First-principles data

SOGGA11 run on InSTi2 (R3m) finished: volume = 19 A^3/atom
PBEsol run on BaRhZn2 (R-3m) finished: electronic density of states near the Fermi level (within about 0.2 eV) = 0.546 states/eV per atom, shear modulus (VRH average) = 16.08 GPa, Hill Young's modulus E_H = 44.35 GPa, elastic modulus C11 = 128.9 GPa, elastic modulus C12 = 64.41 GPa, elastic modulus C13 = 24.94 GPa
r2SCAN run on AgIn3Sb2Te2 (P-4m2), +2% biaxial strain in the (001) plane finished: volume = 35 A^3/atom
r2SCAN run on NiO (Cmcm) finished: magnetic moment per atom = 0.0 μB per atom